Computed values

Compound; Space group; Method; Result; experimental value
monoclinic Th(TeO3)2; P21/c, no. 14; HSE06; "optical permittivity ε_opt 3.88; refractive index 1.97; birefringence Δn 0.077; reflectance in the transparent region below the gap 0.107; electronic polarisability 17.1 Å³ per formula unit"; -
AuPO4; C2/c; r²SCAN; "optical permittivity ε_opt 3.87; ionic contribution to the dielectric constant 1.89; refractive index 1.97; birefringence Δn 0.273; reflectance in the transparent region below the gap 0.106; electronic polarisability 9.92 Å³ per formula unit"; -
tetragonal strontium silver oxide Sr5Ag2O8; I4/mmm, no. 139; HSE06; "optical permittivity ε_opt 4.25; refractive index 2.06; birefringence Δn 0.293; reflectance in the transparent region below the gap 0.120; electronic polarisability 27.9 Å³ per formula unit"; -
tetragonal calcium palladium fluoride CaPdF4; I4/mcm, no. 140; r²SCAN; "optical permittivity ε_opt 2.76; ionic contribution to the dielectric constant 3.42; refractive index 1.66; birefringence Δn 0.077; reflectance in the transparent region below the gap 0.062; electronic polarisability 7.11 Å³ per formula unit"; -
orthorhombic SrB4O7; Pmn21, no. 31; HSE06; "optical permittivity ε_opt 2.98; refractive index 1.73; birefringence Δn 0.004; reflectance in the transparent region below the gap 0.071; electronic polarisability 9.54 Å³ per formula unit"; refractive index 1.7353 (at 589 nm, middle principal value)
grossite (CaAl4O7); -; HSE06; "optical permittivity ε_opt 2.60; refractive index 1.61; birefringence Δn 0.029; reflectance in the transparent region below the gap 0.055; electronic polarisability 12.3 Å³ per formula unit"; refractive index 1.64 (single crystal, approximate, 0.4% Nd), size of the birefringence 0.035 (monoclinic, single crystal, at 589 nm)
monoclinic Y2O2(SO4); C2/c, no. 15; r²SCAN; "optical permittivity ε_opt 3.51; ionic contribution to the dielectric constant 9.74; refractive index 1.87; birefringence Δn 0.082; reflectance in the transparent region below the gap 0.092; electronic polarisability 11.5 Å³ per formula unit"; -
Sr4Al6O12S; I-43m; HSE06; "optical permittivity ε_opt 2.59; refractive index 1.61; birefringence Δn 0.000; reflectance in the transparent region below the gap 0.054; electronic polarisability 32.9 Å³ per formula unit"; -
orthorhombic calcium titanium oxide Ca3Ti2O7; Imm2, no. 44; r²SCAN; "optical permittivity ε_opt 4.81; ionic contribution to the dielectric constant 71.2; refractive index 2.19; birefringence Δn 0.036; reflectance in the transparent region below the gap 0.140; electronic polarisability 19.3 Å³ per formula unit"; Ca3Ti2O7 (Cmc21): refractive index 2.22 (at 589 nm, greatest principal value)
rhombohedral barium yttrium tungsten oxide Ba6Y2W3O18; R-3m, no. 166; HSE06; "optical permittivity ε_opt 4.13; refractive index 2.03; birefringence Δn 0.048; reflectance in the transparent region below the gap 0.116; electronic polarisability 52.4 Å³ per formula unit"; -
cubic Cs2ZnOs(CN)6; Fm-3m, no. 225; HSE06; "optical permittivity ε_opt 2.92; refractive index 1.71; birefringence Δn 0.000; reflectance in the transparent region below the gap 0.068; electronic polarisability 27.9 Å³ per formula unit"; -
triclinic calcium niobium vanadium oxide Ca2NbVO6; P-1, no. 2; r2SCAN+U and HSE06; "optical permittivity ε_opt 4.82; ionic contribution to the dielectric constant 29.1; refractive index 2.20; birefringence Δn 0.040; reflectance in the transparent region below the gap 0.140; electronic polarisability 15.7 Å³ per formula unit"; -
monoclinic yttrium molybdenum oxide YMoO4; C2/c, no. 15; PBEsol+U; "optical permittivity ε_opt 5.39; ionic contribution to the dielectric constant 14.7; refractive index 2.32; birefringence Δn 0.194; reflectance in the transparent region below the gap 0.158; electronic polarisability 10.2 Å³ per formula unit"; -
CaBiO2Cl; P21/m; HSE06; "optical permittivity ε_opt 3.65; refractive index 1.91; birefringence Δn 0.138; reflectance in the transparent region below the gap 0.098; electronic polarisability 11.1 Å³ per formula unit"; -
Na3In2(PO4)3; C2/c; HSE06; "optical permittivity ε_opt 2.68; refractive index 1.64; birefringence Δn 0.021; reflectance in the transparent region below the gap 0.058; electronic polarisability 20.6 Å³ per formula unit"; -
tetragonal Ca11Si4O18S; I4/mmm, no. 139; HSE06; "optical permittivity ε_opt 3.00; refractive index 1.73; birefringence Δn 0.011; reflectance in the transparent region below the gap 0.072; electronic polarisability 45.8 Å³ per formula unit"; Ca11Si4O18S (jasmundite, I-4m2): refractive index 1.75 (at 589 nm)
K3NbO(HF2)F5; C2/c; HSE06; "optical permittivity ε_opt 2.01; refractive index 1.42; birefringence Δn 0.048; reflectance in the transparent region below the gap 0.030; electronic polarisability 12.5 Å³ per formula unit"; -
Gd3CuSiS7; P63; r2SCAN and HSE06; "optical permittivity ε_opt 6.50; ionic contribution to the dielectric constant 8.57; refractive index 2.55; birefringence Δn 0.053; reflectance in the transparent region below the gap 0.191; electronic polarisability 38.1 Å³ per formula unit"; -
triclinic LiZnBO3; P-1, no. 2; HSE06; "optical permittivity ε_opt 2.82; refractive index 1.68; birefringence Δn 0.079; reflectance in the transparent region below the gap 0.064; electronic polarisability 5.32 Å³ per formula unit"; -
monoclinic Ag2Cr2AsS6; C2/m, no. 12; r2SCAN and PBEsol+U; "optical permittivity ε_opt 10.7; ionic contribution to the dielectric constant 6.26; refractive index 3.26; birefringence Δn 0.378; reflectance in the transparent region below the gap 0.282; electronic polarisability 41.1 Å³ per formula unit"; -
calcite-type CrBO3; -; HSE06; "optical permittivity ε_opt 4.06; refractive index 2.02; birefringence Δn 0.091; reflectance in the transparent region below the gap 0.113; electronic polarisability 5.23 Å³ per formula unit"; -
half-Heusler NbIrGe; F-43m; r²SCAN; "optical permittivity ε_opt 18.9; ionic contribution to the dielectric constant 9.03; refractive index 4.35; birefringence Δn 0.000; reflectance in the transparent region below the gap 0.392; electronic polarisability 11.0 Å³ per formula unit"; -
monoclinic CaLaCrTaO6; Pc, no. 7; r2SCAN+U and HSE06; "optical permittivity ε_opt 4.39; ionic contribution to the dielectric constant 18.0; refractive index 2.10; birefringence Δn 0.027; reflectance in the transparent region below the gap 0.125; electronic polarisability 16.3 Å³ per formula unit"; -
triclinic strontium tin oxide Sr4Sn4O11; P1, no. 1; HSE06; "optical permittivity ε_opt 4.71; refractive index 2.17; birefringence Δn 0.144; reflectance in the transparent region below the gap 0.136; electronic polarisability 35.5 Å³ per formula unit"; -